DFT results

Within r²SCAN+rVV10, the (010) surface plane of ZnCd2Te3 [No. 9] is found to have a γ_surf of 0.39 J/m2.